Computed values

Q: What does r2SCAN+rVV10 give for a film of Tc(0001) on YFeO3(110) (remark: this method failed a lab check: work of separation)?
A: The interface separation energy is 1.64 J m-2.